- Sr2ZnCd3Ga2Si2 [C2]: LDA density of states within about 0.2 eV of the Fermi level 0.253 states/eV per atom
- MgNbPt$_2$ [P4/mmm, No. 123]: PBEsol lowest optical phonon at the zone centre (negative if imaginary) 91.71 cm⁻¹, resistivity from phonons at 300 K (in the basal plane) 10.03 μΩ cm, resistivity from phonons at 300 K (along c) 7.811 μΩ cm, electron-phonon coupling constant λ 0.232, electrons' mean free path at 300 K 18.14 nm
- ScTaO$_4$ [Cmmm, No. 65]: HISS transverse speed of sound in a polycrystal 4.020 km/s, elastic Debye temperature 587.2 K
- ordered Mg$_{0.5}$Zn$_{0.5}$O [P$\bar{6}$m2, No. 187], (10$\bar{1}$0) biaxial strain, ε = +1%: rigid-ion Morse (force field) volume 11.1 Å³ per atom
- RbNa$_2$P [Pmmn, No. 59]: PET-OMAD-S (machine-learned potential) (remark: without LO-TO splitting) highest zone-center phonon 225 cm⁻¹
- RbKNaTiOF$_5$ [Imm2, No. 44]: SevenNet-l3i5 (machine-learned potential) formation energy -3.08 eV per atom
- HfTiPtS6 [P3m1]: BEEF-vdW electron effective mass 1.09 electron masses
- NaBZrO$_4$ [I$\bar{4}$, No. 82]: PBEsol electron effective mass 0.70 electron masses
- BaZrS$_3$ [Cmmm, No. 65]: TASK (remark: doubtful) hole mass (harmonic mean over directions) 0.719 m_e
- Zr$_2$TiGeO$_8$ [Pmmm, No. 47]: SevenNet-0 (machine-learned potential) (remark: doubtful: the cell and its end members may not have kept one structure) energy of mixing from Zr3GeO8 and Ti3GeO8 in the Pmmm structure 41.35 meV/atom
- Hf2Cr3Mn [R-3m], +3.6% uniaxial strain along [11-20], other dimensions held: r2SCAN lowest optical phonon at the zone centre (negative if imaginary) 148.7 cm⁻¹
- Al5N2P3 [R3m], -0.8% uniaxial strain along [11-20]: r2SCAN lowest optical phonon at the zone centre (negative if imaginary) 78.62 cm⁻¹
- TaW$_2$Mo [Immm, No. 71]: r²SCAN+D3(BJ)-ATM+SOC density of states within about 0.2 eV of the Fermi level 0.363 states/eV per atom, mean Fermi velocity 7.538 10⁵ m/s
- Mo$_3$Pd [Pm$\bar{3}$n, No. 223]: LDA density of states within about 0.2 eV of the Fermi level 0.996 states/eV per atom
- InGa2Te2Se [Cm], +1.5% biaxial strain in the (001) plane: r²SCAN+D3(BJ) lowest optical phonon at the zone centre (negative if imaginary) 36.26 cm⁻¹
- Zr$_2$AuAg [Pmmm, No. 47]: OFR2 density of states within about 0.2 eV of the Fermi level 1.015 states/eV per atom, mean Fermi velocity 4.458 10⁵ m/s